Computed values

LiF in Fm3̄m, #225 by GW (G₀W₀@PBE) => calculated bandgap 13.81 eV [expt.: band gap = 14.0 eV]
rock-salt HfC in Fm-3m by LDA => average volume per atom 12.0 Å³ per atom
fcc Ru by PBEsol => highest Γ-point phonon frequency of the simulation cell 156.4 cm⁻¹, ν (Hill average) 0.251, vL (polycrystal) 7.015 km s⁻¹, polycrystalline transverse sound velocity 4.044 km s⁻¹, Debye temperature from elastic constants 563.1 K [expt.: Ru (P63/mmc): longitudinal speed of sound = 6530 m/s, or 6.53 km/s, Debye temperature = 600 K (0 K); Ru (hcp, P63/mmc): Poisson's ratio = 0.25, transverse speed of sound = 3740 m/s]
B3 ZnO by PBEsol => calculated bandgap 0.58 eV [expt.: band gap = 3.27 eV (zinc blende)]